crystal & system & theory & remark & shear domain wall energy (Frenkel-Kontorova model) [eV/nm] & γ$_{DW}$ (tensile, Frenkel-Kontorova) [eV/nm] & tensile domain wall width (Frenkel-Kontorova model) [nm] \\
\hline
two-layer H-WTe$_{2}$ slab in parallel orientation shearing from AbA-BcB to AbA-CaC stacking order & sites lettered from the bottom, anions in capitals & r2SCAN+rVV10 & not checked against measurements & 0.883 & 1.373 & 6.23 \\
parallel bilayer WSi$_{2}$N$_{4}$, AbBcBbA BcCaCcB → AbBcBbA CaAbAaC sliding & at +4% biaxial strain, sites lettered from the bottom, anions in capitals & rev-vdW-DF2 & not checked against measurements & 1.704 & 2.708 & 9.99 \\